Computed values

Crystal	Symmetry	Case	Functional	Result
orthorhombic ordered Ta0.2Nb0.8C	Immm	-	r2SCAN	electronic density of states N(EF) with SO coupling 0.35 per eV per atom; atomisation energy per atom including spin-orbit effects 7.75 eV per atom
orthorhombic BaGe2O5	Cmce	Ba vacancy, under the most favorable growth conditions for the defect	r²SCAN with HSE06 band edges	energy of formation for net charge +1 with the electron chemical potential at the VBM 3.57 eV; energy of formation for net charge -1 with the electron chemical potential at the VBM 4.58 eV; energy of formation for net charge -2 with the electron chemical potential at the VBM 6.05 eV